Simulation summary

## Sc2PBi in P6_3/mmc, #194
optB88-vdW results
E_f: -1.15 eV/atom